DFT results

crystal; symmetry; case; functional; remark; result
a 6-atom Ti cluster on Cu(100); -; -; r2SCAN+rVV10; "this method missed its lab check; reactions weren't searched for, so a lower one may exist"; energy of a form that breaks surface bonds, relative to the lowest intact form -0.43 eV
atomic Mo adsorbed on Mo/Si-terminated tetragonal MoSi2(110); -; -; rev-vdW-DF2; -; "shortest bond from adsorbate Mo to surface Si 2.33 Å; shortest bond from adsorbate Mo to surface Mo 2.38 Å"
reaction Ru(EtCp)(dmpd)* → Ru(CH3C(CH)CHC(CH2)CH3)(EtCp)* + H* on Ru(0001) precovered with 5.0 H per nm²; -; 1.59 nm² cell, dmpd: 2,4-dimethylpentadienyl; rev-vdW-DF2; "this method missed its lab check on clean surfaces' barriers; the search may have missed a lower arrangement of the layer"; "activation barrier from the adsorbed reactant 0.44 eV; energy of the transition state less that on the clean surface, both relative to the gas 0.12 eV"
gaseous CH2Ph; -; name: benzyl radical; CCSD(T)//ωB97X-D3(BJ); not checked against measurements; "vertical ionization energy 7.21 eV; vertical electron affinity 0.80 eV; anion vertical detachment energy 0.93 eV"
an isolated pair of neutral Pd and Sb atoms; -; lowest electronic state found, relative to the separate atoms; scalar-relativistic MP2; not checked against measurements; "interaction energy (0.9 Å apart) 409.9 eV; interaction energy (1 Å apart) 264.4 eV; interaction energy (1.1 Å apart) 172.0 eV; interaction energy (1.2 Å apart) 110.3 eV; interaction energy (1.3 Å apart) 69.55 eV; interaction energy (1.4 Å apart) 43.50 eV"
gas-phase reaction Al(C2H5)Br2 → Al(C2H5)Br + Br; -; -; a collision-limit estimate on CCSD(T)//PBE0-D3(BJ) with Lindemann falloff; not checked against measurements; log10 of an upper bound on the rate constant in s⁻¹ (300 °C, in 100 Pa of N2) -21.3
3C-silicon carbide; -; nitrogen in an interstitial position, charge 0, 1 unpaired e⁻, defect conc. 1E20/cm³; HSE06 (partly with r2SCAN force constants) + T-matrix and Boltzmann transport; "the same calculation in r2SCAN missed its lab check; leaves out scattering by the defect's spin or reorientation; may not be converged in the phonon mesh; from a small supercell, whose images affect the defect strongly"; "lattice thermal conductivity at 200 K 354 W/(m K); lattice thermal conductivity at 400 K 192 W/(m K); lattice thermal conductivity at 600 K 136 W/(m K)"
unsupported (100) nanosheet comprising 6 cationic layers of antipolar Pbca-HfO2; -; (a, b, c) = (10.0, 5.2, 5.0) Å for indexing, 2:1 Cl-for-O exchange on both faces, 1 O replaced per face per 26 Å² cell; PBEsol on r2SCAN+rVV10 geometries; not checked against measurements; "surface energy (mean of both faces, relative to the crystal and free HCl and H2O at 0 K) 1.13 J/m²; energy relative to the bulk monoclinic (P21/c) phase and free HCl and H2O at 0 K 350.6 meV per cation; energy of the crystal that it was cut from relative to the bulk monoclinic (P21/c) phase 42.3 meV per cation; energy change from the bare film (per O replaced by 2 Cl, taking up HCl and giving off H2O, negative if favorable) -1.348 eV; magnitude of the difference between its faces' vacuum levels 0.00 eV"
first intermediate in the aqueous cleavage of the Si-O bond of Si(NH2)(OH)2-OSiH3 (a cluster model of silicon oxynitride) by water (helped by H3PO4); -; "3 further explicit waters, etchant at 1 mol/L, associative path; at this point: adduct"; B3LYP-D4/C-PCM; -; Si-O distance (bond to the leaving group) 1.641 Å
pre-reactive complex for gas-phase ligand exchange between PtF6 and Si2H6 to form PtHF5 and SiH3SiH2F; -; spin triplet; r2SCAN-D4//ωB97X-D3(BJ); "not checked against measurements; strong spin-orbit coupling is left out"; enthalpy at 298 K relative to the separated reactants -181.5 kJ/mol
(111) surface of iridium with 25% of its fcc hollows occupied by oxygen in a 2×2 superstructure; -; "surface O atom (bonded to Ir, and to Si of the adsorbate; 0.8 Å above the adsorbate-free surface's top heavy atom) beside reacted SiMeCl3 (split into CH3Cl2Si (on Ir and O) and Cl (on Ir)), adsorption density 0.98 nm⁻²"; PBEsol ΔSCF on r2SCAN+rVV10 geometries; "its lab check passed, but had no case like this; other products may be lower"; core-level O 1s binding energy (from the Fermi level, calibrated to one measured line) 529.89 eV
Al(N(CH3)2)3I adsorbed on Al-terminated Al3Ti(110); -; -; rev-vdW-DF2; this method missed its lab check; formation energy (against Al(s), CH4(g), NH3(g), HI(g) and H2(g)) 1.17 eV
dissociation of gaseous HfO(OH)⁺ into Hf(OH) and O⁺; -; -; ωB97M-V//ωB97X-D3(BJ); not checked against measurements; dissociation energy at 0 K 13.73 eV
cubic titanium mononitride; Fm-3m; step along [011] on the (100) surface, (7 -1 1) vicinal model, 10.4 Å terrace width, non-reconstructed one-layer step, energetically preferred edge termination in PBEsol halfway between the chemical potential limits, 3-coordinate N as its lowest-coordinated atom, nitrogen surplus of 0.5 atoms per edge repeat referenced to crystal and terraces; RPBE on rescaled PBEsol geometries; such dipoles came out smaller than the few measured ones; step dipole moment per period (positive if it lowers the work function) -0.633 D
a-In–Ga–Zn–O with cation ratio In:Ga:Zn = 2:1:2; -; "O atom (bonded to 1 In, 1 Ga and 2 Zn; 3.92 Å from the defect) at interstitial H (charge -1; as a hydroxyl; nearest metals Ga at 2.4 Å, Zn at 2.4 Å, Zn at 2.6 Å, Zn at 2.7 Å and Zn at 2.9 Å)"; DFT (r2SCAN); "not checked against measurements; a learned potential made the glass; metals trap two of the electrons, and in HSE06 such forms are almost never as stable as charge +1; includes a lasting rearrangement of the glass; without the cell's charged background, about 0.2 eV higher per unit of positive charge; with the core hole its sign may differ"; "initial-state O 1s binding-energy shift (relative to its element's mean in the defect-free film) 0.25 eV; initial-state O 1s binding-energy shift (relative to the same atom without the defect) 0.12 eV"
the reaction NH3* + Cl* → NH2* + HCl* on Al/Co-terminated CoAl(110); -; -; RPBE//rev-vdW-DF2; -; activation barrier from the separately adsorbed reactants 1.77 eV